First-principles data

* Ag1 Al2 Cu1 Se4 in I-4: DFT (PBEsol) incompressibility 68 GPa